Computed values

## N_O defect in a-Ga-Zn-O (Ga/Zn = 1/2), at an O site with original bond lengths of 1.86 and 1.88 Å (Ga–O) and 1.96 Å (Zn–O), E_F at the CBM, relative to ½N₂ and ½O₂
r²SCAN results
remark: a learned potential made the glass; not checked against measurements, and a related check on crystals missed; one site in one model
formation energy at charge +1: 5.82 eV
formation energy at charge -1: 3.52 eV

## hydroxylated monoclinic HfO₂(1̄11) surface (2.3 terminal OH/nm², 2.3 bridging OH/nm²), surface O atom (bonded to 3 Hf, and to Zr of the adsorbate; 1.5 Å below the adsorbate-free surface's top heavy atom) beside the adsorbed product of the step O-H* + O-Zr(C5H5)(NMe2)2* → (O)2Zr(C5H5)(NMe2)* + HNMe2 (earlier: ZrCp(NMe2)3 binds at O-H and loses NMe2 as HNMe2), coverage 0.76 × 10¹⁴ cm⁻²
r²SCAN+rVV10 results
remark: the product may have lower forms
smallest bonded O–Hf distance: 2.14 Å
longest O–Hf bond length: 2.22 Å
length of the O-Zr bond to the adsorbed species: 2.45 Å

## GaP (F-43m) with Be replacing 3.12% of the Ga atoms (7.7×10²⁰ cm⁻³), periodic neutral impurities, r2SCAN lattice of the undoped host, spin-orbit coupling neglected
r²SCAN results
remark: not checked against measurements
hole–dopant scattering potential (rms matrix element × cell volume) for states 0.58 Å⁻¹ apart and 0.27 eV from the band edge: 21 eV Å³

## Si–O bond cleavage in Si(OSiH₃)₃-OH (a cluster model of SiO₂) by NH₂O⁻ in aqueous solution, microsolvated by 3 extra waters, 1 mol/L etchant, associative route
r²SCAN-D4/SMD//B3LYP-D4 results
remark: this method missed its lab check; the change with temperature is unreliable
common logarithm of the transition-state theory (TST) rate per bond per second in 1 molar etchant at 80 °C: -0.3

## the aqueous cleavage of the Si-N bond of SiF3-NHCH3 (a cluster model of SiCN) by H3PO4, 3 further explicit waters, etchant at 1 mol/L, associative path
ωB97M-V/C-PCM//B3LYP-D4 results
remark: this method missed its lab check
G_rel of the 4th intermediate (adduct, 25 °C, separated reactants as reference): -60.9 kJ/mol
relative free energy ΔG of the Si–N bond-breaking transition state TS5 at 25 °C (separated reactants taken as zero): 1.3 kJ/mol
relative Gibbs energy of the post-reaction complex (25 °C, separated reactants as zero): -94.7 kJ/mol

## aqueous-phase silicon–nitrogen bond hydrolysis assisted by NH₃ in silicon nitride modeled as the Si(NHSiH₃)(NH₂)₂-NHSiH₃ cluster, microsolvated by 3 extra waters, 1 mol/L etchant, associative route
r²SCAN-D4/SMD//B3LYP-D4 results
remark: this method missed its lab check
Gibbs free energy of association of the separated reactants into the reactant complex at 25 °C: 17.7 kJ/mol
free energy of TS1 (Si–O formation with H transfer) relative to the isolated reactants at 25 °C: 54.7 kJ/mol
relative Gibbs energy of intermediate 1 (adduct, 25 °C, separated reactants = 0): 54.4 kJ/mol
ΔG(separated reactants → adduct Int2) at 25 °C: -3.4 kJ/mol
ΔG‡ of TS3 (step with 2 H transfers) with respect to the separated reactants at 25 °C: 37.4 kJ/mol
G_rel of the 3rd intermediate (adduct, T = 25 °C, zero at isolated reactants): 25.1 kJ/mol

## lone Rh adatom on stepped Au(111) at the B step (triangular microfacet)
transition-state theory on r²SCAN+rVV10 results
remark: this method missed its lab check on barriers; the adatom is metastable, as it's lower once it enters or rearranges the surface; functionals disagree on its spin
hop frequency per pathway along the bottom of the step at 25 °C: 12000 s⁻¹
hop frequency per pathway along the bottom of the step at 100 °C: 570000 s⁻¹
hop frequency per pathway along the bottom of the step at 250 °C: 4.5e+07 s⁻¹
hop frequency per pathway along the bottom of the step at 400 °C: 5.1e+08 s⁻¹

## a 4-atom In cluster on θ-TaN(0001), with a full layer of NH in the places of the next N, lowest form found, unreacted with the surface
r²SCAN+rVV10 results
remark: this method missed its lab check; the program warned about an electronic state; the slab's magnetism may be an artefact; an idealized termination
binding energy per atom relative to isolated adatoms (positive = bound): -0.26 eV
energy cost of splitting off one atom as an isolated adatom: -0.42 eV
per-atom atomization energy of the supported cluster, to free atoms and the bare surface: 1.88 eV
energy cost of dividing into two surface-bound clusters with 2 and 2 atoms: -0.43 eV

## gaseous Ti(CH2SiMe3)Cl3, name: trichloro(trimethylsilylmethyl)titanium
binary-encounter-Bethe (BEB) theory on G0W0 levels//ωB97X-D3(BJ) results
remark: not checked against measurements
σ_ion (total, electron impact, 12 eV): 0.458 Å²
σ_ion (total, electron impact, 15 eV): 3.90 Å²
σ_ion (total, electron impact, 20 eV): 11.2 Å²
σ_ion (total, electron impact, 30 eV): 21.0 Å²
σ_ion (total, electron impact, 50 eV): 28.3 Å²
σ_ion (total, electron impact, 70 eV): 29.5 Å²

## anatase TiO₂:Ge (I41/amd) with Ge_Ti on 1.56% of Ti sites, 4.6×10²⁰ cm⁻³, periodic neutral impurities, r2SCAN lattice of the undoped host, spin-orbit coupling neglected
r²SCAN results
remark: the same calculation in HSE06 missed its lab check
calculated shift in bandgap energy from the undoped to the doped crystal (host-like band edges): 0.020 eV

## monoclinic zirconia (P2₁/c, no. 14), C_O, at the O site with 3 Zr neighbors (average distance 2.09 Å), spin moment 1 μB in the +3 charge state and 2 μB in the +2 charge state
r²SCAN results
remark: it has rearranged away from the named sites; one charge is never the lowest (negative U); the spin is unsure; one vibration describes it poorly; the host also self-traps holes; from an extrapolated curve; such barriers missed their lab check, and real ones can be far lower
classical h⁺ capture barrier (CCD curve crossing, q_initial = +2): 0.10 eV
activation barrier for capture of a hole at charge +2, Marcus model: 0.01 eV

## Ta(110) (clean surface), C atom (in CO; bonded to O, and to 4 Ta of the surface) of reacted W(CO)6 (split into C5O5W (on Ta) and CO (on Ta)), coverage 0.81 × 10¹⁴ cm⁻²
RPBE ΔSCF on r²SCAN+rVV10 geometries results
remark: its lab check passed, but had no case like this; other products may be lower
C 1s BE (vs. E_F, one-point calibration to experiment): 284.15 eV

## iridium (Fm3̄m, no. 225), random distribution of Mo on the Ir sublattice, 2.9 for every 100 atomic sites of the perfect crystal
PBEsol results
density ρ: 22.3 g/cm^3
volumetric strain with respect to the ideal crystal with an equal number of sites (error bar of at least 0.5 percentage points): 0.2 %

## α-germanium, (Ga_Ge + N_Ge) complex, at the measured lattice, charge -1, spin 1/2, about C3v symmetry, nucleus: Ge with 4 Ge at 2.45 to 2.47 Å, 6.36 Å from the atom with the most spin, mean of 6 alike
PBEsol on HSE06 geometries results
remark: the cell is far too small for this state; sensitive to the k-mesh; the isotropic part lacks core polarization
⁷³Ge Fermi contact hyperfine interaction: -15.8 MHz
⁷³Ge dipolar hyperfine constant T (A∥ = a_iso + 2T): -0.33 MHz

## decomposition of CH₃OH* to CH₃O* + H* over Ru(101̄5) in the presence of coadsorbed cyclopentadienyl (Cp) at 1.8 nm⁻², 1.69 nm² surface supercell
rev-vdW-DF2 results
remark: this method missed its lab check on clean surfaces' barriers
barrier height from the adsorbed reactant to the transition state: 0.56 eV
reverse activation barrier from the separately adsorbed products: 1.48 eV

## scandium nitride (Fm3̄m, no. 225), under [100] uniaxial tensile stress
r²SCAN results
Sc-N bond length (most elongated bond of this type) under a tensile strain of 0%: 2.249 Å
Sc-N bond length (most elongated bond of this type) under a tensile strain of 1%: 2.271 Å
Sc-N bond length (most elongated bond of this type) under a tensile strain of 2.5%: 2.305 Å

## wurtzite zinc oxide, Ir_Zn, charge +1, spin 1, about Cs symmetry, nucleus: O with 4 Zn at 1.96 to 1.97 Å, 5.11 Å from the atom with the most spin, mean of 2 alike
HSE06 results
smallest-magnitude principal value of the ¹⁷O hyperfine tensor: -2.13 MHz
principal component of A(¹⁷O) with the second-largest magnitude: -2.17 MHz
largest-magnitude principal value of the ¹⁷O hyperfine tensor: -3.50 MHz
core contribution to the ¹⁷O Fermi contact term: 0.27 MHz

## Al(Me-amd)(C2H5) adsorbed on Al-terminated Ni2Al3(10-11), Me-amd: N,N'-dimethylacetamidinate
rev-vdW-DF2 results
longest C-N bond length in the adsorbate: 1.55 Å

## ordered Hf₀.₅Zr₀.₅O₂ (Pc, no. 7), (Si_Hf + Vac_O) complex, polar orthorhombic phase, Hf and Zr in alternate (001) planes, charge +1, spin 1/2, on the O site with 2 Hf and 2 Zr at a mean 2.19 Å, about C1 symmetry, nucleus: Zr with 6 O at 2.06 to 2.27 Å, 3.4 Å from the atom with the most spin
HSE06 results
remark: hardly checked against measurements for such a metal; this charge is never the stable one; much of the isotropic part may be the PAW potential's error; the isotropic part is numerically unsure by about 3 MHz; the orbital term is left out, and may be large; the isotropic part lacks core polarization
isotropic ⁹¹Zr HFCC: -4.35 MHz

## acid dissociation [Zn(C₂H₇O₇P₂)(H₂O)₄]⁺ ⇌ [Zn(C₂H₆O₇P₂)(H₂O)₄] + H⁺ in water, ligand, in any protonation state: 1-hydroxyethane-1,1-diphosphonate
r²SCAN-D4/SMD//B3LYP-D4 with no outer waters and a literature proton hydration energy results
remark: the same calculation in ωB97M-V/SMD missed its lab check; the method's mean absolute error on like measurements is 4.0 log units
pKa (25 °C): -3.1

## fluorinated bixbyite In2O3(111), with 3.4 bridging F per nm², recoil ejection of O from the surface, kick along the outward normal to the O atom, which has 4 O-In bonds to the surface and lies 1.83 Å below the highest atom, 1.78 nm² cell at 0 K, one trajectory after a recoil of 8.18 eV
r²SCAN molecular dynamics results
magnetization integrated over the atomic spheres of the O at 62.97 fs: 1.43 Bohr magnetons
magnetization integrated over the atomic spheres of the O at 79.06 fs: 1.50 Bohr magnetons

## gaseous Sn(iPr)(NMe2)3, name: tris(dimethylamido)(isopropyl)tin
G0W0@ωB97X-D3(BJ)//ωB97X-D3(BJ) results
electron binding energy of occupied level 1, numbered downward from the highest with degenerate levels taken together: 7.8 eV

## low-density amorphous InGaZnO₄ (5.24 g/cm³), 17 O atoms (those within 4 Å of the defect) at an O vacancy with one H 3.9 Å away (charge -1; as H on metal; the missing O was bonded to 2 In and 1 Ga; the metals nearest to the vacant site are In at 1.6 Å, In at 2.0 Å, In at 2.9 Å, In at 3.5 Å and Ga at 3.5 Å)
r²SCAN results
remark: not checked against measurements; a learned potential made the glass; metals trap two of the electrons, and in HSE06 such forms are almost never as stable as charge +1; without the cell's charged background, about 0.2 eV higher per unit of positive charge
mean initial-state O 1s core-level shift (CLS) in binding energy vs. the same atoms without the defect: -0.19 eV

## amorphous Si₂N₂O surface with 1.7 NH₂/nm², 3.4 OH/nm² and 3.4 NH/nm², etch step (*NH)(*O)Si(OH)2 + H2O(g) → (*NH)Si(OH)3 + *OH (H2O breaking the Si-O back bond, with a neighbouring group of the surface as the proton's relay; once the site has reacted with 1 H2O), Si center with bond distances of 1.62, 1.63 and 1.66 Å to O and 1.71 Å to N before reaction, 1.66 Å bond cleaved, 1.18 nm² simulation cell
transition-state theory on rev-vdW-DF2//r²SCAN+rVV10 results
remark: r2SCAN+rVV10 missed its lab check on barriers; its edge-sharing tetrahedra may be unusually reactive; one patch of a glass that a learned potential made; one site of one small amorphous model; the surface is metastable, as it has a lower form
log10 of the rate of passage through the TS in s⁻¹ per free site from the gas-phase reactant at 1 Torr and 250 °C: -10.6
log10 of the rate of passage through the TS in s⁻¹ per free site from the gas-phase reactant at 1 Torr and 600 °C: -5.7
base-10 logarithm of the first-order rate constant in s⁻¹ for reaction of the adsorbed reactant at 25 °C: -20.4
base-10 logarithm of the first-order rate constant in s⁻¹ for reaction of the adsorbed reactant at 250 °C: -6.6
base-10 logarithm of the first-order rate constant in s⁻¹ for reaction of the adsorbed reactant at 600 °C: 0.8